Computed values

| formula | case | theory | Q_Bader(adsorbate), net [e] | VL shift upon adsorption [eV] |
|---|---|---|---|---|
| aniline adsorbed on α-cristobalite SiO2(101) with 4.9 Si-H per nm² | molecular adsorption, coverage 0.61 nm⁻² | r²SCAN+rVV10 | 0.02 | 0.18 |